DFT results

Crystal	System	Functional	Remark	Result
methylated a-SiO2 (SiOCH model) with 2.8 Si-CH3 and 1.4 OH per nm²	bis(ethylcyclopentadienyl)ruthenium adsorbed on a full inhibitor layer of bis(dimethylamino)dimethylsilane (bound by SiMe2(NMe2)2 + H* → SiC4H12N* + C2H7N; 0.7 per nm²), 1.45 nm² cell	transition-state theory on rev-vdW-DF2//r²SCAN+rVV10	not checked against measurements; one patch of a glass that a learned potential made; the slab may have a lower form; with estimated vibrations	Arrhenius activation energy E_a,des for desorption of the intact molecule, T = 250 °C 0.59 eV; log10 of the molecular desorption rate constant in s⁻¹ at 150 °C 11.2; log10 of the molecular desorption rate constant in s⁻¹ at 250 °C 12.6
a-Al2O3 (7.2 OH/nm²)	pyridine adsorbed, 1.11 nm² cell	transition-state theory on HSE06-D3(BJ)//r²SCAN+rVV10	not checked against measurements; includes a surface proton's move; one patch of a glass that a learned potential made; the slab has a lower form	Arrhenius activation energy E_a,des for desorption of the intact molecule, T = 250 °C 1.32 eV; log10 of the molecular desorption rate constant in s⁻¹ at 150 °C 1.3; log10 of the molecular desorption rate constant in s⁻¹ at 250 °C 4.3; log10 of the molecular desorption rate constant in s⁻¹ at 350 °C 6.4; log10 of the molecular desorption rate constant in s⁻¹ at 450 °C 7.8
β-Si3N4(0001) with 6.0 × 10¹⁴ cm⁻² OH and 6.0 × 10¹⁴ cm⁻² NH	tetrakis(ethylmethylamido)hafnium adsorbed, 1.50 nm² cell	transition-state theory on r²SCAN+rVV10	not checked against measurements; the slab has a lower form	Arrhenius activation energy E_a,des for desorption of the intact molecule, T = 250 °C 1.03 eV; log10 A (s⁻¹), molecular desorption, 250 °C 20.3; log10 of the molecular desorption rate constant in s⁻¹ at 150 °C 8.0; log10 of the molecular desorption rate constant in s⁻¹ at 250 °C 10.3; log10 of the molecular desorption rate constant in s⁻¹ at 350 °C 11.9; log10 of the molecular desorption rate constant in s⁻¹ at 450 °C 13.0
bare (0001) face of ruthenium	HfI4 adsorbed on a full inhibitor layer of aniline (bound by aniline → C6H6N* + ½ H2; 1.9 per nm²), less one molecule per cell,, 1.57 nm² cell	transition-state theory on optB88-vdW//r²SCAN+rVV10	not checked against measurements; with estimated vibrations	Arrhenius activation energy E_a,des for desorption of the intact molecule, T = 250 °C 4.37 eV; log10 of the molecular desorption rate constant in s⁻¹ at 150 °C -33.5; log10 of the molecular desorption rate constant in s⁻¹ at 250 °C -23.6; log10 of the molecular desorption rate constant in s⁻¹ at 350 °C -16.8
bare (110) face of tungsten	trimethoxy(propyl)silane adsorbed, 1.13 nm² cell	transition-state theory on rev-vdW-DF2//r²SCAN+rVV10	this method missed its lab check on desorption; the adsorbed molecule has a nearly broken bond	Arrhenius activation energy E_a,des for desorption of the intact molecule, T = 250 °C 1.98 eV; log10 of the molecular desorption rate constant in s⁻¹ at 150 °C -1.8; log10 of the molecular desorption rate constant in s⁻¹ at 250 °C 2.7; log10 of the molecular desorption rate constant in s⁻¹ at 350 °C 5.8; log10 of the molecular desorption rate constant in s⁻¹ at 450 °C 7.9
a-HfO2 (6.7 OH/nm²)	(cyclopentadienyl)trimethoxohafnium adsorbed on a full inhibitor layer of bis(dimethylamino)dimethylsilane (bound by SiMe2(NMe2)2 + H* → SiC4H12N* + C2H7N; 1.7 per nm²), 1.19 nm² cell	transition-state theory on r²SCAN+rVV10	not checked against measurements; one patch of a glass that a learned potential made; with estimated vibrations	Arrhenius activation energy E_a,des for desorption of the intact molecule, T = 250 °C 0.74 eV; log10 A (s⁻¹), molecular desorption, 250 °C 18.3; log10 of the molecular desorption rate constant in s⁻¹ at 150 °C 9.5; log10 of the molecular desorption rate constant in s⁻¹ at 250 °C 11.2; log10 of the molecular desorption rate constant in s⁻¹ at 350 °C 12.3